O5 W1 Zn3 [P3] by r2SCAN => atomic volume 11.4 Å³ per atom